Calculated properties

Compound  Symmetry  System  experimental value  Functional  Result
(ClOF3)(ClF3)  P212121  -  -  r2SCAN+rVV10  shear modulus 4 GPa; Young's modulus 11 GPa
α-SnO  P4/nmm, No. 129  treated as non-magnetic  SnO (P4/nmm): smallest direct gap = 2.27 eV  r2SCAN  theoretical least direct gap 2.36 eV
Sr₃Lu₂Fe₂Nb₂As₂N₆S  I4/mmm, No. 139  -  -  r2SCAN  net moment 0.0 μB/atom
ZnV3O4  Pm-3m  -  -  HSE06  theoretical least direct gap 1.26 eV; density 5.90 g/cm³; energy above competing phases 157 meV/atom
Cu₂BeGeO₄  P4₂/mcm, No. 132  -  -  the learned potential PET-MAD, at its own relaxed structure and not DFT's  volume in a learned potential, at its own relaxed structure 11.28 Å³ per atom; formation energy in a learned potential, at its own relaxed structures -1.529 eV per atom; energy above rivals in a learned potential, at its own relaxed structures 93 meV per atom
Co₂AlGe  P6̄m2, No. 187  -  -  r2SCAN  shear modulus 94 GPa; Young's modulus 235 GPa
Pt2TiGe  P21/m  -  -  the learned potential PET-MAD, at its own relaxed structure and not DFT's  volume in a learned potential, at its own relaxed structure 15.88 Å³ per atom; formation energy in a learned potential, at its own relaxed structures -0.694 eV per atom; energy above rivals in a learned potential, at its own relaxed structures 176 meV per atom
BaFeZnAs₂  P4/nmm, No. 129  -  -  r2SCAN  volume 22 Å³/atom
Al₃C₂N  P6₃/mmc, No. 194  -  -  r2SCAN  energy of formation -0.6 eV/atom
Ag₂IrWO₆  P1̄, No. 2  -  -  r2SCAN  net moment 0.0 μB/atom
Al₂O₃  Cmc2₁, No. 36  -  Al2O3 (phase not stated): shear modulus = 154 GPa (ceramic), Young's modulus = 400 GPa (bulk value)  r2SCAN  shear modulus 48 GPa; Young's modulus 123 GPa
CoPd₂Zn₃  P4/mmm, No. 123  -  -  PBEsol  energy of formation -0.4 eV/atom
Fe7Si  Pm-3  (111) surface  -  r2SCAN  work function 3.9 eV
Co6B  P4/mbm  -  -  r2SCAN  volume 10 Å³/atom
AgAuCF₆  P6₃mc, No. 186  -  -  r2SCAN+rVV10  net moment 0.0 μB/atom
Sc₂S₃  Fddd, No. 70  -  density = 2.91 g/cm³, cohesive energy = 5.71 eV per atom (heats of formation)  r2SCAN+rVV10  density 2.94 g/cm³; cohesive energy 5.75 eV/atom